Calculated properties

Q: What does ωB97M-V//ωB97X-D3(BJ) give for cleavage of the Nb(SH)–SH bond in gas-phase Nb(SH)$_{2}$ (remark: not checked against measurements)?
A: The bond strength (BDE, 0 K) is 3.69 eV.

Q: What does B2GP-PLYP-D3(BJ)//ωB97X-D3(BJ) give for the gas-phase dissociation HfPhCl3 → HfPhCl2 + Cl (remark: not checked against measurements)?
A: The bond strength (BDE, 0 K) is 5.43 eV.

Q: What does PBE0-D3(BJ)//ωB97X-D3(BJ) give for cleavage of the Ni(CO)$_{3}$–C$_{2}$H$_{4}$ bond in gas-phase Ni(C$_{2}$H$_{4}$)(CO)$_{3}$ (remark: not checked against measurements)?
A: The bond strength (BDE, 0 K) is 0.70 eV.

Q: What does ωB97M-V//ωB97X-D3(BJ) give for H atom loss from gaseous SiH$_{3}$(NH$_{2}$) to form SiH$_{2}$(NH$_{2}$) (remark: not checked against measurements)?
A: The bond strength (BDE, 0 K) is 3.86 eV.

Task: estimate the B2GP-PLYP-D3(BJ)//ωB97X-D3(BJ) result for F atom loss from gaseous NbF$_{5}$(AsH$_{3}$) to form NbF$_{4}$(AsH$_{3}$) (remark: not checked against measurements).
Answer: bond strength (BDE, 0 K) 5.35 eV

Task: estimate the B2GP-PLYP-D3(BJ)//ωB97X-D3(BJ) result for the gas-phase dissociation TiMeCl → TiMe + Cl (remark: not checked against measurements).
Answer: bond strength (BDE, 0 K) 4.98 eV

Task: estimate the PBE0-D3(BJ)//ωB97X-D3(BJ) result for the gas-phase dissociation PdCl → Pd + Cl (remark: not checked against measurements).
Answer: bond strength (BDE, 0 K) 2.98 eV

Task: estimate the ωB97M-V//ωB97X-D3(BJ) result for the gas-phase dissociation Hf(NH2)(NMe2)2 → Hf(NMe2)2 + NH2 (remark: not checked against measurements).
Answer: bond strength (BDE, 0 K) 4.21 eV

Task: estimate the B2GP-PLYP-D3(BJ)//ωB97X-D3(BJ) result for cleavage of the Rh(PF$_{3}$)$_{2}$–PF$_{3}$ bond in gas-phase Rh(PF$_{3}$)$_{3}$ (remark: not checked against measurements).
Answer: bond strength (BDE, 0 K) 1.45 eV

Q: What does ωB97M-V//ωB97X-D3(BJ) give for the gas-phase dissociation WO(NMe2)2 → W(NMe2)2 + O (remark: not checked against measurements; a ground state's spin is unsure)?
A: The bond strength (BDE, 0 K) is 7.80 eV.

Task: estimate the PBE0-D3(BJ)//ωB97X-D3(BJ) result for the gas-phase dissociation Si(SiMe3)Cl3 → SiCl3 + SiMe3 (remark: not checked against measurements).
Answer: bond strength (BDE, 0 K) 3.47 eV

Task: estimate the r2SCAN-D4//ωB97X-D3(BJ) result for the gas-phase dissociation GaClBr2 → GaClBr + Br (remark: not checked against measurements).
Answer: bond strength (BDE, 0 K) 3.50 eV